{"formula": "Al2Ca3Na2F14", "sg": "I213, No. 199", "xc": "r²SCAN", "highest phonon frequency [cm-1]": 685, "highest longitudinal phonon frequency at gamma [cm-1]": 685, "mean phonon frequency [cm-1]": 299, "Debye temperature of the mean phonon frequency [K]": 573, "widest phonon gap [cm-1]": 72, "zero point energy [meV/atom]": 55.5}
{"formula": "SnAs2O4", "sg": "P21/c, No. 14", "xc": "r²SCAN", "mean phonon frequency (Sn) [cm-1]": 116, "mean phonon frequency (As) [cm-1]": 231, "mean phonon frequency (O) [cm-1]": 414}